DFT results

At the LAK ΔSCF on r2SCAN geometries level, a Ga atom (neighbours O at 1.82, 1.83, 1.84 and 2.05 Å; nearest metal Ga at 3.01 Å; 2.62 Å from the defect) at an O vacancy (charge +2; the missing O was bonded to 2 Ga and 1 Zn; nearest metals Zn at 1.8 Å, Ga at 2.1 Å, Ga at 2.6 Å, Zn at 3.0 Å and Ga at 3.3 Å) in amorphous GaZnO_x (Ga/Zn = 2/1) (remark: not checked against measurements; a learned potential made the glass; without the cell's charged background, about 0.2 eV higher per unit of positive charge) shows a ΔBE(Ga 2p) relative to the Ga mean in the defect-free film of 0.40 eV. According to LAK ΔSCF on r2SCAN geometries, a Ga atom (with a share of the trapped electrons; neighbours O at 1.88, 1.92 and 1.96 Å; nearest metal In at 2.77 Å; 1.6 Å from the defect) at an O vacancy (charge 0; the missing O was bonded to 2 In and 1 Ga; nearest metals Ga at 1.6 Å, In at 2.0 Å, In at 2.6 Å, In at 3.1 Å and In at 3.4 Å) in amorphous InGaO_x (In/Ga = 2/1) (remark: not checked against measurements; a learned potential made the glass) has a ΔBE(Ga 2p) relative to the Ga mean in the defect-free film of -0.56 eV. According to HSE06 ΔSCF on r2SCAN geometries, the Ga_Al-Si_Al complex in AlN (charge +1, atom: Ga with 4 N at 1.93 to 2.00 Å, part of the defect) (remark: such values missed their lab check, which had only other elements) has a Ga 2p core-level shift with respect to Ga_Al in the 0 charge state of 0.61 eV. According to LAK ΔSCF on r2SCAN geometries, a Ga atom (with a share of the trapped electrons; neighbours O at 1.84, 1.96 and 2.15 Å; nearest metal In at 2.84 Å; 1.49 Å from the defect) at an O vacancy (charge 0; the missing O was bonded to 1 In and 2 Ga; nearest metals Ga at 1.5 Å, In at 1.9 Å, Ga at 2.4 Å, Ga at 3.3 Å and Ga at 3.7 Å) in amorphous In-Ga-Zn oxide (In:Ga:Zn = 2:3:1) (remark: not checked against measurements; a learned potential made the glass) has a ΔBE(Ga 2p) relative to the Ga mean in the defect-free film of -0.59 eV. According to HSE06 ΔSCF, a Ga atom (bonded to 3 N at 1.87 Å; 2.4 Å from the defect's centre; 4.3 Å into the Al0.25Ga0.75N from the interface at the Ga face (0001) of GaN) at an N vacancy (charge +3; 3.5 Å into the Al0.25Ga0.75N from the interface at the Ga face (0001) of GaN) in a stack of commensurately strained Al0.25Ga0.75N on (0001) GaN (remark: atoms' shifts narrowly missed their lab check; one small model of the interface; the alloy is an ordered stand-in; includes this model's interface dipole) has a Ga 2p core-level shift relative to the mean binding energy inside defect-free GaN of 2.03 eV. At the HSE06 ΔSCF on r2SCAN geometries level, a Ga atom (neighbours O at 1.81, 1.84 and 1.87 Å; H at 1.57 Å; nearest metal Ga at 2.94 Å; 1.57 Å from the defect) at interstitial H (charge -1; as H on metal; nearest metals Ga at 1.6 Å, Ga at 2.3 Å, Ga at 2.4 Å, Ga at 2.9 Å and In at 3.2 Å) in amorphous In-Ga oxide (In:Ga = 1:5) (remark: not checked against measurements; a learned potential made the glass; usually not the lowest form at this charge; without the cell's charged background, about 0.2 eV higher per unit of positive charge) shows a ΔBE(Ga 2p) relative to the Ga mean in the defect-free film of -0.40 eV. At the PBEsol ΔSCF on HSE06 geometries level, a Ga atom (bonded to 4 O at 1.80 to 1.91 Å; 4.6 Å from the defect's centre; 4.5 Å into the amorphous InGaZnO4 from the interface) at an O vacancy with added H (charge +3; 1.6 Å into the amorphous InGaZnO4 from the interface) in a stack of non-crystalline Al2O3 layer over a non-crystalline InGaZnO4 underlayer (remark: atoms' shifts narrowly missed their lab check; one small model of the interface; includes a wider rearrangement of the stack; an unsure alignment; atoms move off their sites; the passivant doesn't stay bonded at the defect) shows a gallium 2p binding energy minus its average over the interior of the amorphous InGaZnO4 lacking the defect of 0.76 eV, an initial-state contribution to the Ga 2p core-level shift relative to the mean line position inside defect-free amorphous InGaZnO4 of 0.85 eV and a screening contribution to the Ga 2p binding-energy shift with respect to the average inside the a-InGaZnO4 without the defect of -0.09 eV. At the r2SCAN ΔSCF level, a Ga atom (neighbours O at 1.86, 1.87, 1.90, 1.91 and 2.22 Å; nearest metal Ga at 2.86 Å; 3.27 Å from the defect) at an O vacancy (charge +2; the missing O was bonded to 3 Ga; nearest metals Ga at 1.8 Å, Ga at 2.1 Å, Ga at 2.4 Å, Ga at 2.8 Å and Ga at 3.3 Å) in amorphous Ga2O3 (remark: not checked against measurements; a learned potential made the glass; the structure isn't a minimum in HSE06; includes a lasting rearrangement of the glass; without the cell's charged background, about 0.2 eV higher per unit of positive charge) shows a ΔBE(Ga 2p) relative to the Ga mean in the defect-free film of 0.38 eV.